First-principles data

r²SCAN run on MgPt2Pd8 in P-1, neutral Pd vacancy (site 4 of 4), supercell of 33 atoms finished: mean outward shift of the defect site's first shell of neighbours = -0.042 Å, largest shift of a host atom = 0.080 Å
r²SCAN run on CuAlF6 in R-3, neutral Cu vacancy, supercell of 32 atoms finished: mean outward shift of the defect site's first shell of neighbours = 0.116 Å, largest shift of a host atom = 0.146 Å
r²SCAN run on Mg8Pt2Bi3 in Cmmm, neutral antisite Mg on the Pt sublattice, supercell of 26 atoms finished: mean outward shift of the defect site's first shell of neighbours = 0.269 Å, largest shift of a host atom = 0.540 Å
HSE06 run on ScInCrF6 in C2, neutral F vacancy (site 3 of 3), 27-atom cell finished: mean outward shift of the defect site's first shell of neighbours = -0.030 Å, largest shift of a host atom = 0.502 Å
r²SCAN run on TaRu2Rh in P4/mmm, neutral antisite Rh on the Ru sublattice, supercell of 32 atoms finished: mean outward shift of the defect site's first shell of neighbours = 0.006 Å, largest shift of a host atom = 0.015 Å
r²SCAN run on CdHg2S3 in I-4m2, neutral antisite Hg on the S sublattice (next to 4 Hg), supercell of 30 atoms finished: mean outward shift of the defect site's first shell of neighbours = 0.264 Å, largest shift of a host atom = 0.319 Å
r²SCAN run on Ni7Sn8 in P2/m, neutral Sn vacancy (next to 5 Ni and 1 Sn), supercell of 30 atoms finished: mean outward shift of the defect site's first shell of neighbours = 0.088 Å, largest shift of a host atom = 0.221 Å
r²SCAN run on Ca3NbN3 in Cmcm, neutral Ca vacancy (5-fold site), supercell of 28 atoms finished: mean outward shift of the defect site's first shell of neighbours = 0.148 Å, largest shift of a host atom = 0.227 Å
r²SCAN run on Fe4RhPd4 in I4/mmm, neutral Pd vacancy, supercell of 27 atoms finished: mean outward shift of the defect site's first shell of neighbours = -0.054 Å, largest shift of a host atom = 0.281 Å
r²SCAN run on ZrV3C4 in R-3m, neutral vanadium vacancy (site 1 of 2), supercell of 32 atoms finished: mean outward shift of the defect site's first shell of neighbours = 0.053 Å, largest shift of a host atom = 0.077 Å
r²SCAN run on InGa3As3Sb in R3m, neutral Sb vacancy, 32-atom cell finished: mean outward shift of the defect site's first shell of neighbours = -0.295 Å, largest shift of a host atom = 0.548 Å
r²SCAN run on Cd3S2Se in Immm, neutral S vacancy, supercell of 30 atoms finished: mean outward shift of the defect site's first shell of neighbours = 0.181 Å, largest shift of a host atom = 0.213 Å
r²SCAN run on CaAg2GeSi in I4mm, neutral antisite Si on the Ge sublattice, supercell of 25 atoms finished: mean outward shift of the defect site's first shell of neighbours = -0.055 Å, largest shift of a host atom = 0.066 Å
PBEsol run on ordered GeS0.125Se0.25Te0.625 in P1, neutral Te vacancy (site 3 of 5), supercell of 48 atoms finished: mean outward shift of the defect site's first shell of neighbours = -0.247 Å, largest shift of a host atom = 0.739 Å
r²SCAN run on V5Se2S2 in C2/m, neutral antisite vanadium on the Se sublattice, supercell of 27 atoms finished: mean outward shift of the defect site's first shell of neighbours = -0.044 Å, largest shift of a host atom = 0.187 Å
r²SCAN run on Ti2Pt2InSb in I-42d, neutral antisite In on the Ti sublattice, supercell of 24 atoms finished: mean outward shift of the defect site's first shell of neighbours = 0.084 Å, largest shift of a host atom = 0.103 Å
r²SCAN run on MgLa2Ni4Sb3 in P-4m2, neutral La vacancy, supercell of 30 atoms finished: mean outward shift of the defect site's first shell of neighbours = -0.013 Å, largest shift of a host atom = 0.166 Å
r²SCAN run on ordered Cs1.5Li1.5As in R-3m, neutral Cs vacancy (18-fold site), supercell of 32 atoms finished: mean outward shift of the defect site's first shell of neighbours = -0.062 Å, largest shift of a host atom = 0.291 Å
r²SCAN run on Nb6FeRh in Pm-3, neutral antisite Nb on the Rh sublattice, supercell of 32 atoms finished: mean outward shift of the defect site's first shell of neighbours = 0.021 Å, largest shift of a host atom = 0.023 Å
r²SCAN run on ScNbCo4 in F-43m, neutral Sc vacancy, supercell of 24 atoms finished: mean outward shift of the defect site's first shell of neighbours = -0.084 Å, largest shift of a host atom = 0.316 Å
r²SCAN run on Y4CNO2 in I4/mmm, neutral N vacancy, 32-atom cell finished: mean outward shift of the defect site's first shell of neighbours = 0.074 Å, largest shift of a host atom = 0.074 Å
PBEsol run on MnCo3B2 in Fmm2, neutral B vacancy, supercell of 36 atoms finished: mean outward shift of the defect site's first shell of neighbours = -0.011 Å, largest shift of a host atom = 0.088 Å
HSE06 run on B2NP in P-4m2, neutral antisite B on the P sublattice, supercell of 64 atoms finished: mean outward shift of the defect site's first shell of neighbours = -0.121 Å, largest shift of a host atom = 0.230 Å
r²SCAN run on K2NaInBr4 in P2/m, neutral K vacancy (site 2 of 2), supercell of 32 atoms finished: mean outward shift of the defect site's first shell of neighbours = 0.151 Å, largest shift of a host atom = 0.204 Å